Relaxed structures from a DFT study of the reaction SiCl4* → SiCl3* + Cl* on Si-terminated Mo3Si(110) precovered with 5.9 I per nm²

They can include metastable forms and reference structures, such as a clean host or a free molecule. Learned potentials proposed many of the starting structures, and made any amorphous part.

A slab (I8Mo48Si24), relaxed in rev-vdW-DF2 with the first 32 atoms held:
80
Lattice="11.9807 0 0 -3.9936 11.2955 0 0 0 27.5" pbc="T T F"
Si 5.99 0 6
Si 9.984 1.412 6
Si 1.997 2.824 6
Si 5.99 4.236 6
Si -1.997 5.648 6
Si 1.997 7.06 6
Si 5.99 8.472 6
Si -1.997 9.884 6
Mo 0.499 0.706 6.865
Mo 3.494 0.706 6.865
Mo -0.499 3.53 6.865
Mo 8.486 3.53 6.865
Mo 4.493 6.354 6.865
Mo 7.488 6.354 6.865
Mo 0.499 9.178 6.865
Mo 3.494 9.178 6.865
Mo 7.987 0.706 7.729
Mo 5.99 2.118 7.729
Mo 3.994 3.53 7.729
Mo 1.997 4.942 7.729
Mo 0 6.354 7.729
Mo -1.997 7.766 7.729
Mo 7.987 9.178 7.729
Mo 5.99 10.589 7.729
Mo 1.498 2.118 8.594
Mo 10.483 2.118 8.594
Mo 6.489 4.942 8.594
Mo 9.485 4.942 8.594
Mo 2.496 7.766 8.594
Mo 5.491 7.766 8.594
Mo -1.498 10.589 8.594
Mo 1.498 10.589 8.594
Si 3.99 1.409 9.43
Si 0 4.223 9.44
Si 3.993 5.636 9.431
Si 7.981 7.065 9.424
Si -0.003 8.486 9.45
Si 4 9.88 9.434
Si -3.993 11.292 9.444
Si 7.985 2.804 9.461
Mo 9.444 0.622 10.323
Mo 5.447 3.442 10.312
Mo 2.553 3.602 10.327
Mo 1.439 6.278 10.31
Mo -1.448 6.444 10.305
Mo -2.57 9.1 10.338
Mo 6.57 9.269 10.347
Mo 6.535 0.77 10.351
Mo 1.989 0.694 11.123
Mo 9.991 3.551 11.124
Mo 7.983 4.935 11.117
Mo 5.986 6.346 11.11
Mo 3.978 7.752 11.096
Mo 1.993 9.186 11.149
Mo 0.02 10.601 11.128
Mo -0.006 2.113 11.16
Mo 4.395 1.95 12.082
Mo 7.555 2.26 12.146
Mo 0.44 4.882 12.107
Mo 3.581 5.113 12.104
Mo 8.332 7.567 12.112
Mo -0.379 7.851 12.106
Mo 4.354 10.443 12.067
Mo 7.639 10.793 12.26
Si 9.962 1.377 12.696
Si 1.972 2.91 12.701
Si 5.974 4.157 12.697
Si -1.939 5.676 12.7
Si 1.958 6.996 12.69
Si 6.034 8.473 12.681
Si -2.005 9.879 12.672
Si 6.035 0.073 12.875
I 3.205 1.825 14.706
I -0.764 8.904 14.734
I 4.614 9.266 14.693
I 8.817 2.345 14.812
I 4.693 5.242 14.787
I 8.481 6.472 14.778
I 7.887 10.992 15.009
I 1.939 11.219 15.592
